DFT results

## an NbOI2-type monolayer of NbOI2, at +4% strain along the metal-oxygen chain axis with the other axis held, uniform polarization reversal at fixed lattice
HSE06 on r2SCAN+rVV10 geometries results
remark: not checked against measurements; not at this method's own saddle
ferroelectric switching barrier: 247.11 meV per 8-atom cell